[SevenNet-0 (machine-learned potential)] Co2PdFe9 (space group P4/mmm): cell volume per atom = 12.1 Å³/atom
[PBEsol] In3Mn2Ni (space group P4/mmm, tetragonal): lattice parameter along the a axis = 3.000 Å, c = 10.67 Å, ρ_calc = 8.869 g/cm³, ⟨dNN⟩ = 2.744 Å, min. Ni–1NN distance = 2.676 Å, largest Ni–ligand distance in the first coordination shell = 3.000 Å